Calculated properties

a Zn vacancy with added H near the interface of amorphous HfO2 on amorphous InGaZn4O7, 2.2 Å into the amorphous InGaZn4O7 from interface 1 by r2SCAN (remark: one site in one model; includes a wider rearrangement of the stack; the passivant doesn't stay bonded at the defect; its depth differs with its charge; not checked against measurements) → Eb (positive if bound) vs. interstitial H 5.8 Å into amorphous InGaZn4O7, EF at mid-gap of amorphous InGaZn4O7 0.84 eV, energy to release H to an interstitial site 5.8 Å into amorphous InGaZn4O7, Fermi level at the CBM of amorphous InGaZn4O7 0.84 eV